Computed values

Q: What does r2SCAN+rVV10 give for ordered RbI₀.₂Br₀.₈ (space group Immm)?
A: The theoretical minimum direct band gap with spin-orbit coupling is 4.20 eV.